r²SCAN + T-matrix and Boltzmann transport run on 4H-SiC (P6₃mc), Mg incorporated on the C sublattice (Mg_C), 4H host, 1×10²⁰ cm⁻³ of Mg shifted off k-type C sites, each with q = +2 and 2 unpaired e⁻, scattering by free electrons and holes ignored (remark: this method missed its lab check on dopants that give free carriers; the defect's scattering is probably a little low; leaves out scattering by the defect's spin or reorientation; may not be converged in the phonon mesh) finished: lattice thermal conductivity perpendicular to the c axis at 300 K = 159 W/(m K), κ_ph(300 K) along c = 153 W/(m K)
r²SCAN + T-matrix and Boltzmann transport run on rhombohedral ZnInGaO₄ (R3m), La incorporated on the Zn sublattice (La_Zn), orientationally averaged, ordered configuration, +1 charge state, without scattering by free carriers (remark: this method missed its lab check on dopants that give free carriers; the defect's scattering is probably a little low; the real, disordered material conducts heat much less well) finished: lattice thermal conductivity κ_L (300 K, 1e17 defects/cm³) = 24.7 W/(m K), κ_L at 300 K with 1 × 10¹⁸ defects/cm³ = 24.2 W/(m K), lattice thermal conductivity (LTC) with 1 × 10^19 defects/cm^3 at T = 300 K = 21.4 W/(m K), phonon thermal conductivity at 300 K and a defect density of 1 × 10²⁰ cm⁻³ = 14.3 W/(m K), κ_L at 300 K with 1 × 10²¹ defects/cm³ = 6.59 W/(m K)
HSE06 (partly with r²SCAN force constants) + T-matrix and Boltzmann transport run on AlN, Fe interstitial (Feᵢ), charge state +1, 3 unpaired electrons, free-carrier scattering neglected, defect concentration 1 × 10²⁰ cm⁻³, directionally averaged (remark: the same calculation in r2SCAN missed its lab check on dopants that give free carriers; the defect's scattering is probably a little low; leaves out scattering by the defect's spin or reorientation) finished: 300 K lattice thermal conductivity with phonon MFPs boundary-limited to 20 nm = 26.7 W/(m K), 300 K lattice thermal conductivity with phonon MFPs boundary-limited to 100 nm = 53.2 W/(m K), 300 K lattice thermal conductivity with phonon MFPs boundary-limited to 1000 nm = 90.4 W/(m K)
HSE06 (partly with r²SCAN force constants) + T-matrix and Boltzmann transport run on sapphire (Al₂O₃), Co incorporated on the Al sublattice (Co_Al), charge state 0, defect concentration 1×10²⁰ cm⁻³, orientational average (remark: the same calculation in r2SCAN missed its lab check) finished: 300 K lattice thermal conductivity with phonon MFPs boundary-limited to 20 nm = 12.3 W/(m K), 300 K lattice thermal conductivity with phonon MFPs boundary-limited to 100 nm = 20.3 W/(m K), 300 K lattice thermal conductivity with phonon MFPs boundary-limited to 1000 nm = 29.7 W/(m K)
HSE06 (partly with r²SCAN force constants) + T-matrix and Boltzmann transport run on GaN, Al incorporated on the Ga sublattice (Al_Ga), neutral charge state, defect density 1×10²⁰ cm⁻³ (remark: the same calculation in r2SCAN missed its lab check) finished: lattice thermal conductivity perpendicular to the c axis at 300 K = 181 W/(m K), κ_ph(300 K) along c = 171 W/(m K)
HSE06 (partly with r²SCAN force constants) + T-matrix and Boltzmann transport run on β-Ga₂O₃ (C2/m), Co incorporated on the Ga sublattice (Co_Ga), octahedral Ga position, charge q = 0, defect density 1e20 cm⁻³, isotropic average (remark: the same calculation in r2SCAN missed its lab check) finished: 300 K lattice thermal conductivity with phonon MFPs boundary-limited to 20 nm = 5.42 W/(m K), 300 K lattice thermal conductivity with phonon MFPs boundary-limited to 100 nm = 8.69 W/(m K), 300 K lattice thermal conductivity with phonon MFPs boundary-limited to 1000 nm = 13.0 W/(m K)